GGA-PBEsol predicts that the (001) surface of K2CdSnS4 (I-42m) (6.7 Å film) has a valence band maximum below the vacuum level of 6.20 eV.
HLE16 gives a (010) slab of Na2HOBr (P21/m, #11) (5.6 Å film) a valence band maximum below the vacuum level of 6.16 eV.
LDA predicts that a sheet of ordered W0.5Mo0.5S1.5Se0.5 (Pmn21, #31) (2 layers) (remark: doubtful) has a valence band maximum below the vacuum level of 5.91 eV.
mTASK gives the (100) surface of AgTaO3 (P4/mbm) (11.0 Å film) a valence band maximum below the vacuum level of 5.77 eV.